DFT results

Compound	Symmetry	Method	Clamped-ion dielectric permittivity ε(∞)	Refractive index (RI)	Optical anisotropy Δn	sub-bandgap reflectance	Electronic contribution to the polarizability [Å³ per formula unit]
Zn2NCl	No. 33	HSE06 hybrid DFT	4.07	2.02	0.047	0.114	8.14
K3SiTe3	No. 12	HSE06 hybrid DFT	4.46	2.11	0.087	0.128	32.7